First-principles data

At the HSE level, a Zr interstitial (Zr_i) in m-zirconium(IV) oxide (M_tot = 0 μ_B at q = +4, M_tot = 1 μ_B at q = +3) (remark: an unsure charge correction; from an extrapolated curve; such barriers missed their lab check, and real ones can be far lower) shows a classical capture barrier from the configuration-coordinate curves (electron capture at charge +4) of 0.73 eV.
At the r2SCAN + one-dimensional multiphonon theory with HSE06 coupling level, a pair made of Sr at the Hf position and an O vacancy (Sr_Hf–V_O) in monoclinic hafnium(IV) oxide (at the O site with 3 Hf neighbors (average distance 2.08 Å), spin moment 1 μB in the -1 charge state and 0 μB in the -2 charge state) (remark: other routes probably dominate; such values missed their lab check badly, and real capture can be far faster) shows a direct multiphonon capture cross-section at 300 K (electron capture at charge -1) of 5.8e-20 cm².
At the r2SCAN+rVV10 level, Cr at the Ge position (Cr_Ge) in ordered GeSe0.25S0.75 (P-1) (chemically ordered alloy, 2i lattice site, coordination shell of 2 S and 1 Se with mean radius 2.48 Å) shows a distance from the Cr atom to its nearest neighbour, S (charge +1) of 2.36 Å, a displacement of the Cr atom from the lattice site (charge +1) of 0.72 Å, a distance from the Cr atom to its nearest neighbour, S (charge 0) of 2.40 Å, a displacement of the Cr atom from the lattice site (charge 0) of 0.70 Å, a distance from the Cr atom to its nearest neighbour, S (charge -1) of 2.48 Å and a displacement of the Cr atom from the lattice site (charge -1) of 0.77 Å.
At the PBEsol (partly with r2SCAN force constants) + T-matrix and Boltzmann transport level, a Cr interstitial defect (Cr_i) in 4H-carborundum (4H, defect charge +1, N_unpaired = 1, free carriers ignored, 1e20 cm^-3 defects, 300 K, RTA solution of the BTE) (remark: the same calculation in r2SCAN missed its lab check on dopants that give free carriers; the defect's scattering is probably a little low; leaves out scattering by the defect's spin or reorientation) shows a phonon frequency (below which 50% of the heat is carried) of 3.3 THz and a phonon mean free path (below which 50% of the heat is carried) of 890 nm.
According to r2SCAN molecular dynamics, the recoil ejection of Mo from the surface of S/Mo(110) at a coverage of 4.8 atoms/nm² (0 K, 0.84 nm² cell, one trajectory: Mo kicked outward along the normal with 7.765 eV, 10 Mo-Mo and 1 Mo-S bonds to the surface, 1.83 Å below the topmost atom) has a gain in potential energy (at 129.74 fs) of 6.04 eV, a gain in potential energy (at 163.71 fs) of 6.41 eV, a gain in potential energy (at 206.18 fs) of 6.88 eV, a gain in potential energy (at 261.39 fs) of 6.99 eV and a gain in potential energy (at 329.33 fs) of 7.01 eV.
According to HSE, polar orthorhombic (Pca21) Hf0.5Zr0.5O2 with Sr on 3.12% of the cation sites and Ta on 6.25% of the cation sites (stress-free, one quasi-random Zr15Hf14Ta2SrO64 cell, single domain, axis 1 the long one and 3 along the polarization as counted from fluorite) (remark: not checked against measurements) has an elastic constant C44 of 91 GPa, an elastic constant C55 of 83 GPa and an elastic constant C66 of 124 GPa.
At the rev-vdW-DF2//r2SCAN+rVV10 level, a rearranged form of fluorinated α-Al2O3(1-102), with terminal F and bridging F, after replacing 1.6 O per nm² by 2 F each (surface area of 1.22 nm² per cell) (remark: a rebuilt layer, which a real surface needn't reach) shows a shift of the vacuum level from the unmodified surface (against the potential deep in the slab) of 1.03 eV.
At the DD-r2SCAN level, a pair made of Sn at the Si position and an O interstitial (Sn_Si–O_i) in alpha-quartz silicon(IV) oxide (P3221) (lowest-energy structure taken separately for each charge) (remark: the supercell may bias an open shell's anisotropy; not checked against measurements) shows a slope of the formation energy with tensile biaxial strain in the (001) plane (charge +2, Fermi level at the valence band top) of -60 meV/%, a slope of the formation energy with tensile strain under uniaxial stress along [100] (charge +2, Fermi level at the valence band top, minimum over orientations) of -69 meV/% and a slope of the formation energy with tensile strain under uniaxial stress along [100] (charge +2, Fermi level at the valence band top, maximum over orientations) of 32 meV/%.